| Crystal | Symmetry | Functional | Result |
|---|---|---|---|
| stannite silver zinc tin sulfide | - | DFT-HSE06 | lattice thermal conductivity in its best direction at 300 K by the Boltzmann equation in HSE06 2.23 W/(m K) |
| BiGeTe3 | #160 | Eliashberg theory (on r2SCAN's linear response, with PBEsol's spin-orbit correction) | coherence length without defects in r2SCAN, with any correction for spin-orbit coupling 140 nm; product of λ and the phonons' mean square energy in r2SCAN, with any correction for spin-orbit coupling 57 meV²; logarithmic mean energy of the phonons that couple in r2SCAN, with any correction for spin-orbit coupling 6.0 meV |